Simulation summary

We ran PBEsol (partly with r²SCAN force constants) + T-matrix on C_O in MgO (neutral defect with 2 unpaired electrons) (remark: not checked against measurements; leaves out scattering by the defect's spin or reorientation; the change in the bonds probably reaches beyond the atoms calculated) and found that its lowest resonant phonon-scattering frequency (sharp or broad, from the scattering phase shifts) is 11 THz.
When H_As in InAs (charge state 0, optimized geometry with off-center H, similar to an interstitial-vacancy complex) is calculated with HSE06 (partly with r²SCAN force constants) + T-matrix (remark: not checked against measurements; from a small supercell, whose images affect the defect strongly), the lowest resonant phonon-scattering frequency (sharp or broad, from the scattering phase shifts) is 1.2 THz.
We ran HSE06 (partly with r²SCAN force constants) + T-matrix on Au_In in GaInZnO₄ (R3m) (ordered approximant, net defect charge +2 e) (remark: not checked against measurements; the defect's scattering is probably a little low; a charged defect's resonance can depend on the cell's size; the change in the bonds probably reaches beyond the atoms calculated; the real, disordered material conducts heat much less well) and found that its lowest resonant phonon-scattering frequency (sharp or broad, from the scattering phase shifts) is 2.5 THz.
When Na_B in cubic BAs (-2 charge state, Na relaxes to an interstitial-like position next to the vacated site) is calculated with HSE06 (partly with r²SCAN force constants) + T-matrix (remark: not checked against measurements; from a small supercell, whose images affect the defect strongly; rough, as a distortion around the defect is nearly unstable), the lowest resonant phonon-scattering frequency (sharp or broad, from the scattering phase shifts) is 2.2 THz.
When Zn_Ga in beta-Ga₂O₃ (C2/m) (tetrahedrally coordinated Ga site, charge state -1) is calculated with r²SCAN + T-matrix (remark: not checked against measurements; the defect's scattering is probably a little low; a charged defect's resonance can depend on the cell's size), the lowest resonant phonon-scattering frequency (sharp or broad, from the scattering phase shifts) is 5.8 THz.
We ran PBEsol (partly with r²SCAN force constants) + T-matrix on Ru_Si in 4H-SiC (4H host, spin-1/2 defect on the hexagonal silicon lattice site, net charge +1) (remark: not checked against measurements; the defect's scattering is probably a little low; a charged defect's resonance can depend on the cell's size; leaves out scattering by the defect's spin or reorientation; rough, as its electronic state depends on the k-points; the force constants are rough; sensitive to a small gap between the defect's levels) and found that its lowest resonant phonon-scattering frequency (sharp or broad, from the scattering phase shifts) is 4.0 THz.
We ran HSE06 (partly with r²SCAN force constants) + T-matrix on Se on N's site in β-Si3N4 (P63/m) (2c (on the threefold axis) N site, charge +1) (remark: not checked against measurements; the defect's scattering is probably a little low; a charged defect's resonance can depend on the cell's size; this method makes the pure crystal's conductivity far too high) and found that its lowest resonant phonon-scattering frequency (sharp or broad, from the scattering phase shifts) is 3.6 THz.
We ran r²SCAN + T-matrix on H_As in GaAs (defect charge +2, H relaxes away from the ideal site) (remark: not checked against measurements; the defect's scattering is probably a little low; a charged defect's resonance can depend on the cell's size; rough, as an atom is too loosely held to be harmonic) and found that its lowest resonant phonon-scattering frequency (sharp or broad, from the scattering phase shifts) is 3.5 THz.
We ran HSE06 (partly with r²SCAN force constants) + T-matrix on Hᵢ in zinc-blende GeSi (F-43m) (ordered approximant, net defect charge +1 e) (remark: not checked against measurements; the real, disordered material conducts heat much less well; rough, as an atom is too loosely held to be harmonic) and found that its lowest resonant phonon-scattering frequency (sharp or broad, from the scattering phase shifts) is 2.3 THz.
When P_Al in alpha-Al₂O₃ (defect charge of +2) is calculated with PBEsol (partly with r²SCAN force constants) + T-matrix (remark: not checked against measurements; the defect's scattering is probably a little low; a charged defect's resonance can depend on the cell's size), the lowest resonant phonon-scattering frequency (sharp or broad, from the scattering phase shifts) is 10 THz.
We ran r²SCAN + T-matrix on Mn_Sn in rutile SnO₂ (P4₂/mnm) (neutral defect with 3 unpaired electrons) (remark: not checked against measurements; leaves out scattering by the defect's spin or reorientation) and found that its lowest resonant phonon-scattering frequency (sharp or broad, from the scattering phase shifts) is 4.4 THz.
We ran PBEsol (partly with r²SCAN force constants) + T-matrix on Re on Si's site in diamond cubic Si (Fd-3m) (charge -1) (remark: not checked against measurements; from a small supercell, whose images affect the defect strongly) and found that its lowest resonant phonon-scattering frequency (sharp or broad, from the scattering phase shifts) is 2.1 THz.
We ran r²SCAN + T-matrix on Li_In in cubic In₂O₃ (In site with C2 symmetry, charge state -2) (remark: not checked against measurements; the defect's scattering is probably a little low; a charged defect's resonance can depend on the cell's size; the change in the bonds probably reaches beyond the atoms calculated; rough, as an atom is too loosely held to be harmonic) and found that its lowest resonant phonon-scattering frequency (sharp or broad, from the scattering phase shifts) is 3.9 THz.
We ran PBEsol (partly with r²SCAN force constants) + T-matrix on Ni_Al in AlN (neutral defect with 3 unpaired electrons) (remark: not checked against measurements; leaves out scattering by the defect's spin or reorientation) and found that its lowest resonant phonon-scattering frequency (sharp or broad, from the scattering phase shifts) is 5.2 THz.
When Fᵢ in C (Fd-3m) (neutral charge state with 1 unpaired electron) is calculated with PBEsol (partly with r²SCAN force constants) + T-matrix (remark: not checked against measurements; leaves out scattering by the defect's spin or reorientation; from a small supercell, whose images affect the defect strongly; rough, as an atom is too loosely held to be harmonic), the lowest resonant phonon-scattering frequency (sharp or broad, from the scattering phase shifts) is 2.7 THz.
When interstitial Fe in monoclinic ZrO2 (P21/c) (charge +3, 3 unpaired electrons) is calculated with HSE06 (partly with r²SCAN force constants) + T-matrix (remark: not checked against measurements; the defect's scattering is probably a little low; a charged defect's resonance can depend on the cell's size; leaves out scattering by the defect's spin or reorientation; the host's anharmonic force constants fit less well than usual), the lowest resonant phonon-scattering frequency (sharp or broad, from the scattering phase shifts) is 3.2 THz.